First-principles data

1. ordered In0.625Ga0.375Te0.375Se0.625 (Cm, #8), -2% uniaxial strain parallel to [010]: DFT-LDA strain energy 2.351 meV atom⁻¹, stress along the uniaxial loading direction (positive for tension) -1.337 GPa
2. ordered Ga0.875Al0.125P0.375As0.625 (Cm, #8), uniaxial [001] strain of +3%, laterally clamped: GFN1-xTB (tight binding) strain energy 6.831 meV atom⁻¹, stress along the uniaxial loading direction (positive for tension) 3.077 GPa
3. Mn3Sn (P63/mmc), +1.6% biaxial strain in the (0001) plane, other dimensions held: PET-OMat-S (machine-learned potential) strain energy 6.666 meV atom⁻¹, mean biaxial stress (tension positive) 4.665 GPa
4. rock salt PbTe (Fm-3m, #225), under biaxial strain of +1% in the (001) plane: GFN1-xTB (tight binding) strain energy 5.646 meV atom⁻¹, mean biaxial stress (tension positive) 2.892 GPa
5. SnO (tin oxide) (Pmn2_1, #31), -1% uniaxial strain parallel to [001]: PBEsol+D3(BJ) (remark: doubtful: it relaxed to a cell whose proportions differ from the given one's by over 8%) strain energy 0.228 meV atom⁻¹, stress along the uniaxial loading direction (positive for tension) -0.532 GPa
6. ordered Hf0.25Ti0.25Zr0.5O2 (I-42m, #121), under biaxial strain of +2.25% in the (001) plane: DFT (PBEsol) strain energy 16.78 meV atom⁻¹, mean biaxial stress (tension positive) 10.68 GPa
7. L10 NiFe, under biaxial strain of -1% in the (001) plane: EAM (force field) strain energy 0.913 meV atom⁻¹, mean biaxial stress (tension positive) -1.347 GPa
8. ordered W0.5Mo0.5SSe (Cm, #8), -0.8% uniaxial strain parallel to [010]: GFN1-xTB (tight binding) strain energy 0.594 meV atom⁻¹, stress along the uniaxial loading direction (positive for tension) -1.312 GPa